First-principles data

ZrNbCN in P4/mmm, no. 123 was studied in DFT (PBE), where its formation energy equals -1.2 eV/atom.
Zr2SiGeO8 in I-4 was studied in DFT (r2SCAN) (remark: doubtful: it includes the strain energy of another functional's geometry), where its formation energy equals -3.1 eV/atom.
GeSiO3 in Pm-3m, no. 221 was studied in DFT (PBEsol), where its formation energy equals -1.8 eV/atom.
Au3Co3Fe2 in Pmmm, no. 47 was studied in PW91 (remark: doubtful: it includes the strain energy of another functional's geometry), where its formation energy equals 0.2 eV/atom.
Within MACE-MPA-0 (machine-learned potential), ScIn3O6 in R-3, no. 148 (R-3 site ordering, fraction of unlike pairs = 12%) is found to have a formation energy of -2.2 eV/atom.
Within vdW-DF-C09, SnPbAl2O6 in P4/mmm, no. 123 is found to have a formation energy of -0.7 eV/atom.
Within PET-OMat-S (machine-learned potential), CrSBr in Pmmn, no. 59 (remark: doubtful: it includes the strain energy of another functional's geometry) is found to have a formation energy of -0.8 eV/atom.
Within LAK, Fe3Mn in P4/mmm, no. 123 (remark: doubtful: it includes the strain energy of another functional's geometry) is found to have a formation energy of 0.3 eV/atom.
LiIrIn2 in Fm-3m was studied in PET-OMat-S (machine-learned potential), where its formation energy equals -0.3 eV/atom.
Mg2PCl in R3m was studied in PBE+D3(BJ), where its formation energy equals -0.9 eV/atom.
CuNa3I4 in R-3m, no. 166 was studied in DFT (PBE), where its formation energy equals -1.0 eV/atom.
Within MACE-MPA-0 (machine-learned potential), Ni3CoSi8 in P4/mmm, no. 123 is found to have a formation energy of -0.4 eV/atom.